Computed values

Formula, Space group, Case, Method, Exfoliation energy in HSE06+MBD [meV/Å²]
orthorhombic silicon phosphide, Cmc2₁, "scheme: MBD, parts: layers", HSE06+MBD (on r²SCAN+rVV10's structures), 13.6